DFT results

DFT (PBE) run on Cr2Cl3Br3, sheet finished: net magnetization = 0.75 μB per atom
HSE06@PBE run on HfSSe (space group P21/m), sheet, 1 layer finished: electron affinity (EA) = 4.62 eV